First-principles data

Q: What does DFT-r2SCAN give for a Zn atom (neighbours O at 1.93, 1.97, 2.13 and 2.26 Å; nearest metal Ga at 2.73 Å; 1.88 Å from the defect) at an O vacancy (charge +1; the missing O was bonded to 1 In, 1 Ga and 1 Zn; nearest metals Zn at 1.9 Å, Ga at 2.0 Å, In at 2.6 Å, Ga at 2.6 Å and In at 2.9 Å) in InGaZnO4 in the amorphous phase (remark: a learned potential made the glass; it may ionize in a larger cell; this form is never the stable one in HSE06)?
A: The integrated s spin density within the atom's PAW sphere is 0.017 electrons, the spin-up minus spin-down p occupancy of the atom's PAW sphere is 0.026 electrons and the atomic d spin population ρ_d within the PAW radius is 0.016 electrons.

Task: estimate the HSE06 on r2SCAN geometries result for an O atom (neighbours Ga at 1.85 Å (which has 4 O), Zn at 2.02 Å (4 O), Zn at 2.05 Å (4 O), Zn at 2.15 Å (5 O); 2.3 Å from the defect) at interstitial H (charge 0; as H on metal; nearest metals Zn at 1.8 Å, Zn at 1.9 Å, Ga at 2.5 Å, Ga at 3.2 Å and Zn at 3.5 Å) in Ga-Zn-O in the amorphous phase (Ga:Zn at. ratio 1:1) (remark: a learned potential made the glass; the structure isn't a minimum in HSE06; this form is never the stable one in HSE06).
Answer: integrated s spin density within the atom's PAW sphere 0.007 electrons and spin-up minus spin-down p occupancy of the atom's PAW sphere 0.167 electrons

Task: estimate the LAK on r2SCAN geometries result for a Ga atom (neighbours O at 1.87, 1.90, 1.92, 1.93 and 2.25 Å; nearest metal Ga at 3.01 Å; 3.04 Å from the defect) at interstitial H (charge 0; as H on metal; nearest metals Ga at 1.8 Å, Ga at 2.5 Å, Ga at 2.5 Å, Ga at 2.8 Å and Ga at 3.0 Å) in Ga2O3 in the amorphous phase (remark: a learned potential made the glass; this form is never the stable one in HSE06).
Answer: integrated s spin density within the atom's PAW sphere -0.001 electrons, spin-up minus spin-down p occupancy of the atom's PAW sphere -0.001 electrons and atomic d spin population ρ_d within the PAW radius 0.000 electrons